Computed values

| formula | symmetry | system | theory | remark | result |
|---|---|---|---|---|---|
| gaseous SiCl(OMe) | - | name: chloro(methoxo)silicon | r2SCAN-D4//ωB97X-D3(BJ) | not checked against measurements | vertical ionization energy 9.48 eV; adiabatic ionization energy 8.84 eV; adiabatic electron affinity 0.60 eV; anion vertical detachment energy 1.05 eV |
| (101) surface of non-polar orthorhombic (Pbcn) HfO2 | - | with water at a chemical potential of -1.5 eV from a free molecule's energy at 0 K, lowest termination found | r2SCAN+rVV10 | not checked against measurements | water coverage 7.4 H2O per nm² |
| loss of one F atom from adsorbed BHF to the Rh(211) surface, leaving BH* and F* | - | - | r2SCAN+rVV10//rev-vdW-DF2 | not checked against measurements; the slab's lower magnetic state isn't used | reaction energy (each species adsorbed separately) -0.70 eV |
| octafluorocyclobutane adsorbed on dried amorphous SiO2, with strained, exposed Si and 1.4 free OH per nm² | - | coverage 0.69 per nm², intact | r2SCAN+rVV10 | one small patch, and a learned potential made the glass; the surface is metastable, as it has a lower form | net Bader charge on the adsorbate -0.04 e; vacuum level shift on adsorption -0.06 eV |
| cleavage of adsorbed CCC into C2* and C* at the PtSi(011) surface terminated by Si atoms (Miller indices for b < a < c) | - | - | harmonic transition-state theory on r2SCAN+rVV10//rev-vdW-DF2 | the same calculation in rev-vdW-DF2 missed its lab check on barriers; the surface itself rearranges; the barrier may be too low, as DFT didn't follow the whole path | log10 of the forward rate constant in s⁻¹ (200 °C) -14.5; log10 of the forward rate constant in s⁻¹ (300 °C) -9.6; log10 of the forward rate constant in s⁻¹ (400 °C) -6.1 |
| gaseous SbMe2(NHMe) | - | name: dimethyl(methylamido)antimony | binary-encounter-Bethe (BEB) theory on Hartree-Fock orbitals with an ωB97M-V threshold | not checked against measurements | total electron-impact ionization cross section at 10 eV 0.502 Å²; total electron-impact ionization cross section at 12 eV 1.36 Å²; total electron-impact ionization cross section at 15 eV 2.91 Å²; total electron-impact ionization cross section at 20 eV 6.45 Å²; total electron-impact ionization cross section at 30 eV 11.4 Å²; total electron-impact ionization cross section at 50 eV 15.2 Å² |
| amorphous phase of In-Ga-Zn-O with 1:3:2 cation stoichiometry | - | Ga atom (bonded to 4 O; 3.58 Å from the defect) at an O vacancy holding two H (charge +2; as one H on metal and a hydroxyl; the missing O was bonded to 2 Ga and 1 Zn; nearest metals Ga at 1.7 Å, Zn at 1.9 Å, Ga at 2.5 Å, Ga at 3.1 Å and In at 3.5 Å) | DFT-r2SCAN | not checked against measurements; a learned potential made the glass; without the cell's charged background, about 0.2 eV higher per unit of positive charge; with the core hole its sign may differ | initial-state Ga 1s binding-energy shift (relative to its element's mean in the defect-free film) 0.12 eV; initial-state Ga 1s binding-energy shift (relative to the same atom without the defect) -0.13 eV |
| a-InGaZnO4 at a low density of 4.75 g/cm³ | - | O atom (bonded to 2 In and 1 Ga; 3.67 Å from the defect) at interstitial H (charge -1; as a hydroxyl; nearest metals In at 2.6 Å, Zn at 2.7 Å, In at 2.7 Å, Ga at 3.0 Å and Ga at 3.1 Å) | LAK on r2SCAN geometries | such values missed their lab check; a learned potential made the glass; metals trap two of the electrons, and in HSE06 such forms are almost never as stable as charge +1 | quadrupole coupling C_Q of ¹⁷O 4.50 MHz |
| gas-phase DEA channel Si(NCO) + e⁻ → Si⁻ + NCO | - | - | CCSD(T)//ωB97X-D3(BJ) | not checked against measurements | thermochemical threshold energy at 0 K 3.22 eV |
| gas-phase dissociative electron attachment e⁻ + AlH(SMe) → Al(SMe)⁻ + H | - | - | B2GP-PLYP-D3(BJ)//ωB97X-D3(BJ) | not checked against measurements | thermochemical threshold energy at 0 K 1.46 eV |
| anatase TiO2 with 1 Hf for Ti in 8 formula units | - | (101) film at 0% biaxial strain, space group P-42m, the ideal anatase cell's axes, single domain at 0 K and fixed strain | DFT (LDA) | the same calculation in r2SCAN+rVV10 missed its lab check | permittivity between fields of ±1 MV/cm (normal to the film) 54.7; polarization induced by 1 MV/cm (normal to the film, in the stiffer sense) 4.69 μC/cm²; energy density stored at 1 MV/cm (normal to the film, in the stiffer sense) 2.31 J/cm³ |
| β-Ga2O3 | No. 12 | gallium-nitrogen pair (Ga_i–N_O), charge +2, on the Ga site with 4 O at 1.84 to 1.87 Å and the O site with 3 Ga at 1.84 to 1.94 Å | DFT-r2SCAN | such values missed their lab check, which had only other elements | initial-state Ga 2p binding-energy shift from the perfect crystal (one atom 1.3 Å from the defect's centre) 0.88 eV; initial-state Ga 2p binding-energy shift from the perfect crystal (one atom 1.4 Å from the defect's centre) 1.26 eV; initial-state Ga 2p binding-energy shift from the perfect crystal (one atom 2.7 Å from the defect's centre) 0.51 eV; initial-state Ga 2p binding-energy shift from the perfect crystal (one atom 2.8 Å from the defect's centre) 0.50 eV; initial-state Ga 2p binding-energy shift from the perfect crystal (one atom 3.6 Å from the defect's centre) 0.96 eV; initial-state Ga 2p binding-energy shift from the perfect crystal (one atom 3.8 Å from the defect's centre) 1.47 eV |